Computed values

HSE run on ScCuCo2C (P4/mmm) finished: calculated electronic band gap = 0.00 eV